Relaxed structures from a DFT study of SiH3Cl adsorbed on Co/Si-terminated CoSi(100) precovered with 0.6 iPr-dad per nm²

They can include metastable forms and reference structures, such as a clean host or a free molecule. Learned potentials proposed many of the starting structures, and made any amorphous part.

A slab (C8ClCo64H19N2Si65), relaxed in rev-vdW-DF2 with the first 64 atoms held:
159
Lattice="12.4992 0 0 0 12.4992 0 0 0 27.5" pbc="T T F"
Co 0 2.219 6
Co 6.25 2.219 6
Co 3.125 5.344 6
Co 9.374 5.344 6
Co 0 8.469 6
Co 6.25 8.469 6
Co 3.125 11.594 6
Co 9.374 11.594 6
Si 0.983 0 6.055
Si 7.232 0 6.055
Si 4.107 3.125 6.055
Si 10.357 3.125 6.055
Si 0.983 6.25 6.055
Si 7.232 6.25 6.055
Si 4.107 9.374 6.055
Si 10.357 9.374 6.055
Si 4.687 0.58 6.874
Si 10.937 0.58 6.874
Co 2.468 1.562 6.929
Co 8.718 1.562 6.929
Si 1.562 3.704 6.874
Si 7.812 3.704 6.874
Co 5.593 4.687 6.929
Co 11.842 4.687 6.929
Si 4.687 6.829 6.874
Si 10.937 6.829 6.874
Co 2.468 7.812 6.929
Co 8.718 7.812 6.929
Si 1.562 9.954 6.874
Si 7.812 9.954 6.874
Co 5.593 10.937 6.929
Co 11.842 10.937 6.929
Co 4.687 2.468 8.21
Co 10.937 2.468 8.21
Co 1.562 5.593 8.21
Co 7.812 5.593 8.21
Co 4.687 8.718 8.21
Co 10.937 8.718 8.21
Co 1.562 11.842 8.21
Co 7.812 11.842 8.21
Si 0.58 1.562 8.264
Si 6.829 1.562 8.264
Si 3.704 4.687 8.264
Si 9.954 4.687 8.264
Si 0.58 7.812 8.264
Si 6.829 7.812 8.264
Si 3.704 10.937 8.264
Si 9.954 10.937 8.264
Co 5.344 0 9.138
Co 11.594 0 9.138
Si 3.125 0.983 9.084
Si 9.374 0.983 9.084
Co 2.219 3.125 9.138
Co 8.469 3.125 9.138
Si 0 4.107 9.084
Si 6.25 4.107 9.084
Co 5.344 6.25 9.138
Co 11.594 6.25 9.138
Si 3.125 7.232 9.084
Si 9.374 7.232 9.084
Co 2.219 9.374 9.138
Co 8.469 9.374 9.138
Si 0 10.357 9.084
Si 6.25 10.357 9.084
Co 0.014 2.226 10.428
Co 6.258 2.213 10.417
Co 3.137 5.338 10.419
Co 9.393 5.339 10.421
Co 0.019 8.457 10.416
Co 6.261 8.474 10.429
Co 3.139 11.594 10.426
Co 9.401 11.597 10.418
Si 4.105 3.126 10.482
Si 10.364 3.132 10.501
Si 0.983 6.245 10.487
Si 7.241 6.242 10.479
Si 4.108 9.389 10.501
Si 10.359 9.37 10.471
Si 0.986 12.496 10.498
Si 7.242 12.492 10.48
Si 4.692 0.568 11.327
Si 10.959 0.566 11.299
Co 2.483 1.532 11.312
Co 8.724 1.565 11.346
Si 1.566 3.691 11.307
Si 7.824 3.689 11.312
Co 5.607 4.676 11.293
Si 4.681 6.827 11.294
Si 10.957 6.808 11.302
Co 2.483 7.782 11.304
Co 8.724 7.782 11.347
Si 1.572 9.945 11.298
Si 7.835 9.935 11.316
Co 5.601 10.941 11.349
Co 11.861 10.905 11.298
Co 11.835 4.699 11.367
Co 4.725 2.51 12.594
Co 10.97 2.464 12.62
Co 1.604 5.605 12.597
Co 7.857 5.568 12.598
Co 4.72 8.749 12.616
Co 10.938 8.697 12.553
Co 7.877 11.833 12.582
Co 1.62 11.854 12.622
Si 6.833 1.53 12.73
Si 6.825 7.81 12.738
Si 3.729 4.687 12.847
Si 0.578 7.78 12.808
Si 9.983 10.881 12.824
Si 0.607 1.537 12.87
Si 9.97 4.61 12.881
Si 3.748 10.929 12.903
Co 2.214 3.076 13.412
Si 6.286 4.088 13.446
Co 5.339 6.217 13.405
Co 2.194 9.312 13.401
Si 0.08 10.282 13.449
Co 11.59 12.418 13.403
Si 9.485 0.872 13.459
Si 3.221 0.961 13.468
Si 0.087 4.051 13.485
Si 9.437 7.088 13.485
Si 3.214 7.19 13.466
Co 8.453 9.314 13.536
Si 6.346 10.325 13.492
Co 5.384 12.46 13.526
Co 8.437 2.954 13.624
Co 11.565 6.196 13.612
H 8.926 3.472 14.981
N 8.89 7.882 15.039
H 6.983 7.048 15.197
H 1.076 5.769 15.449
N 11.819 6.876 15.368
Si 7.717 2.23 15.609
Cl 6.11 0.598 15.667
C 9.939 8.455 15.78
C 7.758 7.393 15.909
C 11.214 7.932 15.949
H 8.647 5.415 16.076
C 0.413 6.252 16.181
H 6.936 9.395 16.187
H 6.929 3.19 16.449
H 1.6 8.08 16.352
H 9.666 9.295 16.422
H 8.652 1.522 16.541
H 11.73 4.447 16.478
C 8.223 6.194 16.728
H 11.78 8.453 16.729
C 7.159 8.493 16.777
C 1.275 7.234 16.979
C 12.308 5.168 17.076
H 6.216 8.129 17.209
H 7.37 5.759 17.269
H 2.176 6.701 17.315
H 8.988 6.49 17.462
H 0.606 4.622 17.602
H 7.822 8.77 17.61
H 11.636 5.614 17.826
H 0.773 7.624 17.877

A slab (C8ClCo64H19N2Si65), relaxed in rev-vdW-DF2 with the first 64 atoms held:
159
Lattice="12.4992 0 0 0 12.4992 0 0 0 27.5" pbc="T T F"
Co 0 2.219 6
Co 6.25 2.219 6
Co 3.125 5.344 6
Co 9.374 5.344 6
Co 0 8.469 6
Co 6.25 8.469 6
Co 3.125 11.594 6
Co 9.374 11.594 6
Si 0.983 0 6.055
Si 7.232 0 6.055
Si 4.107 3.125 6.055
Si 10.357 3.125 6.055
Si 0.983 6.25 6.055
Si 7.232 6.25 6.055
Si 4.107 9.374 6.055
Si 10.357 9.374 6.055
Si 4.687 0.58 6.874
Si 10.937 0.58 6.874
Co 2.468 1.562 6.929
Co 8.718 1.562 6.929
Si 1.562 3.704 6.874
Si 7.812 3.704 6.874
Co 5.593 4.687 6.929
Co 11.842 4.687 6.929
Si 4.687 6.829 6.874
Si 10.937 6.829 6.874
Co 2.468 7.812 6.929
Co 8.718 7.812 6.929
Si 1.562 9.954 6.874
Si 7.812 9.954 6.874
Co 5.593 10.937 6.929
Co 11.842 10.937 6.929
Co 4.687 2.468 8.21
Co 10.937 2.468 8.21
Co 1.562 5.593 8.21
Co 7.812 5.593 8.21
Co 4.687 8.718 8.21
Co 10.937 8.718 8.21
Co 1.562 11.842 8.21
Co 7.812 11.842 8.21
Si 0.58 1.562 8.264
Si 6.829 1.562 8.264
Si 3.704 4.687 8.264
Si 9.954 4.687 8.264
Si 0.58 7.812 8.264
Si 6.829 7.812 8.264
Si 3.704 10.937 8.264
Si 9.954 10.937 8.264
Co 5.344 0 9.138
Co 11.594 0 9.138
Si 3.125 0.983 9.084
Si 9.374 0.983 9.084
Co 2.219 3.125 9.138
Co 8.469 3.125 9.138
Si 0 4.107 9.084
Si 6.25 4.107 9.084
Co 5.344 6.25 9.138
Co 11.594 6.25 9.138
Si 3.125 7.232 9.084
Si 9.374 7.232 9.084
Co 2.219 9.374 9.138
Co 8.469 9.374 9.138
Si 0 10.357 9.084
Si 6.25 10.357 9.084
Co 0.008 2.194 10.427
Co 6.256 2.224 10.413
Co 3.132 5.338 10.424
Co 9.396 5.356 10.439
Co 0.001 8.462 10.444
Co 6.259 8.463 10.42
Co 3.143 11.596 10.416
Co 9.392 11.594 10.406
Si 7.236 0.015 10.462
Si 4.101 3.13 10.48
Si 10.358 3.121 10.495
Si 0.978 6.239 10.499
Si 7.246 6.253 10.491
Si 4.111 9.386 10.496
Si 10.362 9.352 10.516
Si 0.984 12.488 10.493
Si 4.688 0.578 11.321
Si 10.959 0.555 11.313
Co 2.481 1.532 11.313
Co 8.719 1.578 11.336
Si 1.556 3.68 11.302
Si 7.824 3.703 11.316
Co 11.856 4.643 11.302
Co 5.603 4.677 11.294
Si 4.684 6.822 11.292
Si 10.964 6.821 11.315
Co 2.488 7.774 11.3
Si 1.599 9.943 11.278
Si 7.803 9.953 11.283
Co 5.593 10.952 11.326
Co 8.751 7.802 11.387
Co 11.877 10.883 11.369
Co 4.72 2.515 12.592
Co 10.961 2.454 12.619
Co 1.606 5.589 12.612
Co 7.843 5.581 12.614
Co 4.734 8.746 12.606
Co 1.628 11.861 12.611
Co 7.838 11.874 12.552
Si 6.831 1.553 12.729
Si 6.827 7.799 12.744
Si 9.909 10.957 12.664
Si 0.575 1.499 12.835
Co 10.965 8.732 12.764
Si 9.973 4.612 12.904
Si 3.724 4.672 12.855
Si 0.641 7.78 12.855
Si 3.77 10.953 12.904
Co 2.191 3.054 13.413
Si 6.279 4.091 13.448
Co 5.333 6.212 13.407
Co 11.595 6.168 13.392
Co 2.275 9.316 13.369
Si 9.436 0.902 13.474
Si 3.223 0.958 13.466
Si 0.076 4.04 13.467
Si 9.47 7.057 13.524
Si 3.227 7.181 13.465
Co 8.43 9.37 13.47
Si 0.236 10.287 13.501
Si 6.326 10.351 13.466
Co 11.502 12.395 13.497
Co 5.383 12.482 13.522
Co 8.428 2.985 13.629
C 10.923 9.279 14.773
N 11.68 10.525 14.933
H 8.921 3.527 14.978
N 8.824 8.075 14.971
C 9.493 9.282 15.168
H 11.455 8.451 15.284
H 7.122 6.961 15.391
Si 7.723 2.264 15.614
Cl 6.12 0.619 15.671
H 1.054 12.416 15.841
H 11.866 0.511 15.891
C 7.863 7.537 15.978
H 9.15 9.918 15.993
H 6.688 9.372 16.11
H 9.1 5.769 16.287
H 1.547 9.962 16.285
C 12.083 10.886 16.323
C 0.091 12.322 16.365
H 8.665 1.555 16.542
H 6.943 3.221 16.466
C 7.127 8.608 16.77
C 8.623 6.564 16.88
H 0.272 8.877 16.897
C 0.626 9.918 16.89
H 11.16 10.823 16.93
H 6.305 8.134 17.326
H 0.233 0.147 17.407
H 9.405 7.092 17.45
H 7.781 9.105 17.502
H 7.931 6.092 17.592
H 0.878 10.196 17.924

A slab (C8ClCo64H19N2Si65), relaxed in rev-vdW-DF2 with the first 64 atoms held:
159
Lattice="12.4992 0 0 0 12.4992 0 0 0 27.5" pbc="T T F"
Co 0 2.219 6
Co 6.25 2.219 6
Co 3.125 5.344 6
Co 9.374 5.344 6
Co 0 8.469 6
Co 6.25 8.469 6
Co 3.125 11.594 6
Co 9.374 11.594 6
Si 0.983 0 6.055
Si 7.232 0 6.055
Si 4.107 3.125 6.055
Si 10.357 3.125 6.055
Si 0.983 6.25 6.055
Si 7.232 6.25 6.055
Si 4.107 9.374 6.055
Si 10.357 9.374 6.055
Si 4.687 0.58 6.874
Si 10.937 0.58 6.874
Co 2.468 1.562 6.929
Co 8.718 1.562 6.929
Si 1.562 3.704 6.874
Si 7.812 3.704 6.874
Co 5.593 4.687 6.929
Co 11.842 4.687 6.929
Si 4.687 6.829 6.874
Si 10.937 6.829 6.874
Co 2.468 7.812 6.929
Co 8.718 7.812 6.929
Si 1.562 9.954 6.874
Si 7.812 9.954 6.874
Co 5.593 10.937 6.929
Co 11.842 10.937 6.929
Co 4.687 2.468 8.21
Co 10.937 2.468 8.21
Co 1.562 5.593 8.21
Co 7.812 5.593 8.21
Co 4.687 8.718 8.21
Co 10.937 8.718 8.21
Co 1.562 11.842 8.21
Co 7.812 11.842 8.21
Si 0.58 1.562 8.264
Si 6.829 1.562 8.264
Si 3.704 4.687 8.264
Si 9.954 4.687 8.264
Si 0.58 7.812 8.264
Si 6.829 7.812 8.264
Si 3.704 10.937 8.264
Si 9.954 10.937 8.264
Co 5.344 0 9.138
Co 11.594 0 9.138
Si 3.125 0.983 9.084
Si 9.374 0.983 9.084
Co 2.219 3.125 9.138
Co 8.469 3.125 9.138
Si 0 4.107 9.084
Si 6.25 4.107 9.084
Co 5.344 6.25 9.138
Co 11.594 6.25 9.138
Si 3.125 7.232 9.084
Si 9.374 7.232 9.084
Co 2.219 9.374 9.138
Co 8.469 9.374 9.138
Si 0 10.357 9.084
Si 6.25 10.357 9.084
Co 0.024 2.228 10.437
Co 6.255 2.206 10.413
Co 3.124 5.345 10.441
Co 9.381 5.325 10.42
Co 0 8.459 10.417
Co 6.267 8.479 10.419
Co 3.134 11.577 10.429
Co 9.401 11.609 10.42
Si 4.101 3.118 10.478
Si 10.374 3.132 10.5
Si 0.981 6.235 10.52
Si 7.236 6.253 10.479
Si 4.107 9.379 10.497
Si 10.353 9.384 10.476
Si 0.986 12.489 10.495
Si 7.243 12.497 10.478
Si 4.687 0.556 11.318
Si 10.964 0.576 11.306
Co 2.486 1.523 11.303
Co 8.731 1.573 11.349
Si 1.587 3.708 11.308
Si 7.811 3.689 11.296
Co 5.599 4.665 11.27
Si 4.718 6.831 11.271
Si 10.918 6.818 11.301
Co 8.722 7.788 11.299
Si 1.572 9.933 11.323
Si 7.822 9.947 11.297
Co 5.599 10.937 11.345
Co 11.861 10.912 11.307
Co 11.873 4.683 11.389
Co 2.491 7.774 11.37
Co 4.726 2.491 12.587
Co 10.98 2.486 12.632
Co 7.839 5.576 12.586
Co 4.741 8.743 12.606
Co 10.937 8.75 12.586
Co 1.611 11.84 12.626
Co 7.88 11.855 12.58
Si 6.827 1.512 12.722
Si 0.513 7.841 12.682
Si 9.925 4.633 12.775
Si 3.762 4.683 12.841
Co 1.6 5.63 12.763
Si 0.63 1.533 12.883
Si 6.88 7.806 12.86
Si 3.718 10.882 12.866
Si 9.995 10.925 12.852
Co 2.25 3.065 13.388
Si 6.277 4.069 13.416
Co 5.394 6.201 13.377
Co 8.462 9.341 13.41
Co 11.598 12.452 13.423
Si 3.216 0.933 13.451
Si 9.489 0.9 13.47
Si 0.121 3.96 13.519
Co 11.524 6.225 13.498
Si 3.359 7.177 13.487
Si 9.421 7.209 13.465
Co 2.102 9.278 13.521
Si 0.047 10.33 13.495
Si 6.358 10.314 13.467
Co 5.366 12.438 13.516
Co 8.408 2.97 13.607
C 1.575 6.199 14.766
N 2.319 7.457 14.922
H 8.763 3.571 14.962
N 12.014 4.948 14.989
C 0.146 6.181 15.159
H 2.118 5.385 15.285
Si 7.645 2.27 15.587
H 10.681 3.5 15.619
Cl 6.101 0.586 15.665
H 4.251 9.297 15.828
H 2.583 9.94 15.875
H 9.523 5.705 15.954
H 12.303 6.799 16
C 11.215 4.34 16.091
H 4.669 6.819 16.269
C 2.736 7.811 16.311
H 6.805 3.233 16.374
C 3.285 9.231 16.351
H 8.587 1.64 16.571
H 0.408 3.082 16.643
C 10.196 5.283 16.715
H 3.366 5.788 16.915
C 3.752 6.817 16.883
H 1.812 7.774 16.92
C 12.196 3.773 17.119
H 10.675 6.111 17.258
H 9.584 4.723 17.438
H 3.435 9.552 17.392
H 0.267 4.581 17.605
H 11.647 3.222 17.896
H 4.024 7.107 17.908

A slab (C8ClCo64H19N2Si65), relaxed in rev-vdW-DF2 with the first 64 atoms held:
159
Lattice="12.4992 0 0 0 12.4992 0 0 0 27.5" pbc="T T F"
Co 0 2.219 6
Co 6.25 2.219 6
Co 3.125 5.344 6
Co 9.374 5.344 6
Co 0 8.469 6
Co 6.25 8.469 6
Co 3.125 11.594 6
Co 9.374 11.594 6
Si 0.983 0 6.055
Si 7.232 0 6.055
Si 4.107 3.125 6.055
Si 10.357 3.125 6.055
Si 0.983 6.25 6.055
Si 7.232 6.25 6.055
Si 4.107 9.374 6.055
Si 10.357 9.374 6.055
Si 4.687 0.58 6.874
Si 10.937 0.58 6.874
Co 2.468 1.562 6.929
Co 8.718 1.562 6.929
Si 1.562 3.704 6.874
Si 7.812 3.704 6.874
Co 5.593 4.687 6.929
Co 11.842 4.687 6.929
Si 4.687 6.829 6.874
Si 10.937 6.829 6.874
Co 2.468 7.812 6.929
Co 8.718 7.812 6.929
Si 1.562 9.954 6.874
Si 7.812 9.954 6.874
Co 5.593 10.937 6.929
Co 11.842 10.937 6.929
Co 4.687 2.468 8.21
Co 10.937 2.468 8.21
Co 1.562 5.593 8.21
Co 7.812 5.593 8.21
Co 4.687 8.718 8.21
Co 10.937 8.718 8.21
Co 1.562 11.842 8.21
Co 7.812 11.842 8.21
Si 0.58 1.562 8.264
Si 6.829 1.562 8.264
Si 3.704 4.687 8.264
Si 9.954 4.687 8.264
Si 0.58 7.812 8.264
Si 6.829 7.812 8.264
Si 3.704 10.937 8.264
Si 9.954 10.937 8.264
Co 5.344 0 9.138
Co 11.594 0 9.138
Si 3.125 0.983 9.084
Si 9.374 0.983 9.084
Co 2.219 3.125 9.138
Co 8.469 3.125 9.138
Si 0 4.107 9.084
Si 6.25 4.107 9.084
Co 5.344 6.25 9.138
Co 11.594 6.25 9.138
Si 3.125 7.232 9.084
Si 9.374 7.232 9.084
Co 2.219 9.374 9.138
Co 8.469 9.374 9.138
Si 0 10.357 9.084
Si 6.25 10.357 9.084
Co 0.015 2.219 10.415
Co 6.252 2.224 10.415
Co 9.384 5.324 10.424
Co 3.135 5.351 10.418
Co 0.008 8.459 10.425
Co 6.273 8.488 10.44
Co 3.135 11.579 10.419
Co 9.375 11.588 10.444
Si 0.985 0 10.486
Si 4.103 3.144 10.479
Si 10.358 3.118 10.488
Si 0.981 6.248 10.497
Si 7.232 6.253 10.486
Si 4.123 9.378 10.494
Si 10.354 9.364 10.498
Si 7.236 12.479 10.518
Si 4.672 0.582 11.289
Si 10.97 0.567 11.278
Co 2.476 1.549 11.292
Si 1.565 3.707 11.298
Si 7.827 3.679 11.312
Co 5.585 4.699 11.339
Co 11.866 4.66 11.312
Si 4.707 6.83 11.319
Si 10.932 6.807 11.301
Co 2.483 7.793 11.3
Co 8.73 7.774 11.303
Si 1.561 9.939 11.294
Si 7.84 9.955 11.319
Co 11.863 10.898 11.299
Co 8.747 1.514 11.364
Co 5.628 10.933 11.391
Co 4.696 2.51 12.59
Co 10.986 2.49 12.599
Co 1.629 5.631 12.632
Co 7.833 5.58 12.589
Co 4.731 8.724 12.623
Co 10.983 8.718 12.61
Co 1.611 11.867 12.597
Si 6.777 1.587 12.662
Si 9.943 4.628 12.814
Si 3.74 4.671 12.848
Si 3.704 10.921 12.757
Co 7.845 11.876 12.768
Si 0.624 1.568 12.852
Si 0.598 7.793 12.853
Si 6.865 7.769 12.905
Si 10.02 10.912 12.857
Co 2.206 3.1 13.405
Co 11.561 6.176 13.407
Si 3.184 7.223 13.445
Co 2.21 9.331 13.409
Co 8.483 9.308 13.399
Co 11.65 12.439 13.374
Si 9.615 0.92 13.506
Si 3.185 0.981 13.456
Co 8.367 3.025 13.51
Si 6.305 4.033 13.487
Si 0.098 4.071 13.468
Si 9.455 7.173 13.464
Si 6.358 10.208 13.539
Si 0.104 10.305 13.466
Co 5.297 12.497 13.473
Co 5.391 6.133 13.587
H 4.558 6.124 14.84
C 7.789 12.456 14.769
N 8.535 1.213 14.912
N 5.715 11.222 14.983
C 6.36 12.447 15.162
H 8.331 11.642 15.291
H 4.374 9.773 15.618
H 8.847 3.733 15.703
Si 6.257 6.188 15.676
H 10.49 3.024 15.839
H 7.755 6.256 15.773
H 3.053 11.851 15.756
H 6.013 0.58 15.989
C 4.853 10.662 16.069
C 8.873 1.639 16.302
C 9.483 3.033 16.282
H 10.743 0.544 16.445
H 5.755 7.295 16.554
C 3.761 11.604 16.559
H 7.91 1.692 16.843
Cl 5.842 4.441 16.837
H 6.585 9.57 16.824
H 4.17 0.04 16.971
C 9.797 0.64 17.002
H 9.347 12.14 17.092
C 5.78 10.217 17.202
H 9.551 3.434 17.304
H 3.199 11.105 17.361
H 6.234 11.092 17.695
H 10.028 0.995 18.017
H 5.214 9.651 17.955

A slab (C8ClCo64H19N2Si65), relaxed in rev-vdW-DF2 with the first 64 atoms held:
159
Lattice="12.4992 0 0 0 12.4992 0 0 0 30" pbc="T T F"
Co 0 2.219 6
Co 6.25 2.219 6
Co 3.125 5.344 6
Co 9.374 5.344 6
Co 0 8.469 6
Co 6.25 8.469 6
Co 3.125 11.594 6
Co 9.374 11.594 6
Si 0.983 0 6.055
Si 7.232 0 6.055
Si 4.107 3.125 6.055
Si 10.357 3.125 6.055
Si 0.983 6.25 6.055
Si 7.232 6.25 6.055
Si 4.107 9.374 6.055
Si 10.357 9.374 6.055
Si 4.687 0.58 6.874
Si 10.937 0.58 6.874
Co 2.468 1.562 6.929
Co 8.718 1.562 6.929
Si 1.562 3.704 6.874
Si 7.812 3.704 6.874
Co 5.593 4.687 6.929
Co 11.842 4.687 6.929
Si 4.687 6.829 6.874
Si 10.937 6.829 6.874
Co 2.468 7.812 6.929
Co 8.718 7.812 6.929
Si 1.562 9.954 6.874
Si 7.812 9.954 6.874
Co 5.593 10.937 6.929
Co 11.842 10.937 6.929
Co 4.687 2.468 8.21
Co 10.937 2.468 8.21
Co 1.562 5.593 8.21
Co 7.812 5.593 8.21
Co 4.687 8.718 8.21
Co 10.937 8.718 8.21
Co 1.562 11.842 8.21
Co 7.812 11.842 8.21
Si 0.58 1.562 8.264
Si 6.829 1.562 8.264
Si 3.704 4.687 8.264
Si 9.954 4.687 8.264
Si 0.58 7.812 8.264
Si 6.829 7.812 8.264
Si 3.704 10.937 8.264
Si 9.954 10.937 8.264
Co 5.344 0 9.139
Co 11.594 0 9.139
Si 3.125 0.983 9.084
Si 9.374 0.983 9.084
Co 2.219 3.125 9.139
Co 8.469 3.125 9.139
Si 0 4.107 9.084
Si 6.25 4.107 9.084
Co 5.344 6.25 9.139
Co 11.594 6.25 9.139
Si 3.125 7.232 9.084
Si 9.374 7.232 9.084
Co 2.219 9.374 9.139
Co 8.469 9.374 9.139
Si 0 10.357 9.084
Si 6.25 10.357 9.084
Co 0.013 2.219 10.416
Co 6.251 2.216 10.414
Co 9.38 5.327 10.429
Co 3.135 5.351 10.426
Co 0.01 8.462 10.425
Co 6.273 8.485 10.44
Co 3.131 11.583 10.417
Co 9.378 11.591 10.446
Si 0.984 0.001 10.485
Si 4.1 3.143 10.477
Si 10.352 3.119 10.492
Si 7.231 6.244 10.494
Si 0.981 6.253 10.496
Si 4.12 9.377 10.496
Si 10.357 9.367 10.499
Si 7.236 12.487 10.519
Si 4.673 0.587 11.289
Si 10.971 0.57 11.279
Co 2.474 1.552 11.29
Si 1.561 3.706 11.3
Si 7.816 3.688 11.32
Co 5.605 4.673 11.308
Co 11.854 4.66 11.31
Si 4.696 6.828 11.309
Si 10.938 6.81 11.301
Co 2.489 7.793 11.312
Co 8.737 7.776 11.303
Si 1.564 9.94 11.295
Si 7.845 9.961 11.311
Co 11.866 10.901 11.3
Co 8.743 1.524 11.37
Co 5.631 10.937 11.376
Co 4.693 2.517 12.584
Co 10.984 2.49 12.603
Co 1.605 5.622 12.611
Co 7.843 5.593 12.617
Co 4.741 8.748 12.62
Co 10.99 8.722 12.614
Co 1.608 11.872 12.596
Si 6.771 1.608 12.671
Si 3.7 10.933 12.738
Si 0.622 1.57 12.844
Si 9.948 4.625 12.825
Si 3.731 4.693 12.85
Co 7.849 11.883 12.771
Si 0.612 7.789 12.858
Si 6.877 7.781 12.866
Si 10.024 10.919 12.854
Co 2.204 3.101 13.41
Co 5.329 6.216 13.426
Co 11.569 6.179 13.404
Co 2.216 9.333 13.404
Co 8.495 9.312 13.388
Co 11.649 12.444 13.375
Co 5.297 0.001 13.471
Si 9.61 0.923 13.509
Si 3.184 0.988 13.458
Co 8.354 3.033 13.517
Si 0.092 4.072 13.472
Si 6.289 4.091 13.501
Si 3.215 7.21 13.481
Si 9.463 7.171 13.466
Si 6.365 10.209 13.515
Si 0.106 10.311 13.471
C 7.788 12.439 14.769
N 8.535 1.195 14.923
N 5.709 11.208 14.964
C 6.358 12.427 15.168
H 8.33 11.62 15.282
H 4.235 9.839 15.456
H 10.536 2.939 15.847
H 8.921 3.705 15.766
H 3.133 12.018 15.804
H 6.017 0.541 16.011
C 4.798 10.625 15.991
C 8.882 1.597 16.315
C 9.54 2.97 16.315
H 10.71 0.43 16.462
H 6.369 9.251 16.616
C 3.801 11.613 16.577
H 7.92 1.675 16.854
C 9.768 0.566 17.019
C 5.669 9.97 17.065
H 9.278 12.085 17.113
H 4.301 12.452 17.081
H 9.651 3.335 17.347
H 3.18 11.091 17.32
H 6.248 10.727 17.617
H 5.034 9.429 17.783
H 10.011 0.916 18.033
H 3.627 1.876 18.84
Cl 6.376 0.977 19.134
Si 4.416 1.084 19.818
H 3.896 12.195 19.925
H 4.432 1.744 21.149

A slab (C8ClCo64H19N2Si65), relaxed in rev-vdW-DF2 with the first 64 atoms held:
159
Lattice="12.4992 0 0 0 12.4992 0 0 0 30" pbc="T T F"
Co 0 2.219 6
Co 6.25 2.219 6
Co 3.125 5.344 6
Co 9.374 5.344 6
Co 0 8.469 6
Co 6.25 8.469 6
Co 3.125 11.594 6
Co 9.374 11.594 6
Si 0.983 0 6.055
Si 7.232 0 6.055
Si 4.107 3.125 6.055
Si 10.357 3.125 6.055
Si 0.983 6.25 6.055
Si 7.232 6.25 6.055
Si 4.107 9.374 6.055
Si 10.357 9.374 6.055
Si 4.687 0.58 6.874
Si 10.937 0.58 6.874
Co 2.468 1.562 6.929
Co 8.718 1.562 6.929
Si 1.562 3.704 6.874
Si 7.812 3.704 6.874
Co 5.593 4.687 6.929
Co 11.842 4.687 6.929
Si 4.687 6.829 6.874
Si 10.937 6.829 6.874
Co 2.468 7.812 6.929
Co 8.718 7.812 6.929
Si 1.562 9.954 6.874
Si 7.812 9.954 6.874
Co 5.593 10.937 6.929
Co 11.842 10.937 6.929
Co 4.687 2.468 8.21
Co 10.937 2.468 8.21
Co 1.562 5.593 8.21
Co 7.812 5.593 8.21
Co 4.687 8.718 8.21
Co 10.937 8.718 8.21
Co 1.562 11.842 8.21
Co 7.812 11.842 8.21
Si 0.58 1.562 8.264
Si 6.829 1.562 8.264
Si 3.704 4.687 8.264
Si 9.954 4.687 8.264
Si 0.58 7.812 8.264
Si 6.829 7.812 8.264
Si 3.704 10.937 8.264
Si 9.954 10.937 8.264
Co 5.344 0 9.139
Co 11.594 0 9.139
Si 3.125 0.983 9.084
Si 9.374 0.983 9.084
Co 2.219 3.125 9.139
Co 8.469 3.125 9.139
Si 0 4.107 9.084
Si 6.25 4.107 9.084
Co 5.344 6.25 9.139
Co 11.594 6.25 9.139
Si 3.125 7.232 9.084
Si 9.374 7.232 9.084
Co 2.219 9.374 9.139
Co 8.469 9.374 9.139
Si 0 10.357 9.084
Si 6.25 10.357 9.084
Co 0.009 2.217 10.426
Co 6.261 2.215 10.426
Co 3.137 5.339 10.429
Co 9.386 5.357 10.43
Co 0.015 8.46 10.42
Co 6.272 8.467 10.422
Co 3.135 11.591 10.425
Co 9.393 11.584 10.416
Si 0.981 0.005 10.492
Si 7.231 0.004 10.474
Si 4.107 3.12 10.496
Si 10.354 3.126 10.498
Si 0.983 6.248 10.497
Si 7.237 6.255 10.503
Si 4.117 9.368 10.482
Si 10.362 9.37 10.486
Si 4.701 0.571 11.319
Si 10.941 0.572 11.295
Co 2.485 1.539 11.319
Co 8.728 1.539 11.302
Si 1.566 3.693 11.305
Si 7.818 3.698 11.305
Co 5.612 4.658 11.316
Co 11.856 4.656 11.314
Si 4.699 6.817 11.301
Si 10.947 6.819 11.306
Co 2.496 7.789 11.31
Si 1.561 9.944 11.293
Si 7.837 9.946 11.292
Co 5.604 10.919 11.338
Co 11.861 10.906 11.302
Co 8.718 7.831 11.367
Co 4.729 2.475 12.616
Co 10.977 2.479 12.616
Co 1.61 5.615 12.613
Co 7.856 5.608 12.628
Co 4.754 8.737 12.602
Co 10.99 8.735 12.6
Co 7.815 11.833 12.555
Co 1.596 11.871 12.61
Si 3.703 10.94 12.735
Si 6.846 1.519 12.835
Si 3.735 4.667 12.838
Si 0.618 7.8 12.848
Si 9.956 10.911 12.795
Si 0.601 1.54 12.858
Si 9.985 4.659 12.865
Si 6.876 7.78 12.857
Co 2.209 3.079 13.418
Co 8.45 3.058 13.408
Co 5.334 6.198 13.415
Co 11.594 6.199 13.406
Co 2.222 9.334 13.4
Co 11.565 12.434 13.401
Si 9.446 0.915 13.452
Si 3.208 0.957 13.496
Si 0.095 4.07 13.477
Si 6.341 4.059 13.472
Si 3.224 7.204 13.466
Si 9.477 7.181 13.487
Si 6.333 10.247 13.482
Si 0.097 10.314 13.462
Co 5.318 12.443 13.54
Co 8.471 9.34 13.617
N 5.779 10.994 15.047
H 3.886 10.124 15.181
H 10.478 8.909 15.445
N 8.722 10.015 15.37
C 6.819 11.559 15.809
C 4.663 10.445 15.901
H 5.573 8.468 15.965
C 8.098 11.057 15.966
C 9.838 9.424 16.176
H 11.009 11.27 16.23
H 3.804 12.414 16.27
H 6.539 12.391 16.458
H 8.681 7.628 16.59
C 5.154 9.214 16.658
H 8.661 11.581 16.747
C 4.057 11.496 16.823
C 10.723 10.443 16.899
C 9.267 8.381 17.137
H 4.313 8.746 17.192
H 11.645 9.932 17.216
H 3.13 11.098 17.26
H 5.927 9.488 17.393
H 4.735 11.756 17.649
H 10.081 7.868 17.672
H 10.256 10.86 17.804
H 8.61 8.861 17.88
Cl 7.309 0.387 19.329
H 4.495 0.733 19.945
Si 5.767 0.581 20.697
H 6.032 1.777 21.537
H 5.74 11.853 21.534
